| compound | expt. | functional | result |
|---|---|---|---|
| monoclinic lanthanum dititanate | - | LDA | ΔE_f -3.70 eV per atom |
| chalcopyrite cadmium silicon diphosphide | a = 5.678, c = 10.431 Å (chalcopyrite, 298 K) | optB88-vdW | cell length a 5.717 Å; lattice constant c 10.576 Å |
| trirutile zinc tantalate | - | BLYP | electronic part of the relative permittivity (ε_el) 5.52 |
| α-lithium zinc orthophosphate | - | revPBE+D3 | electronic part of the relative permittivity (ε_el) 2.71 |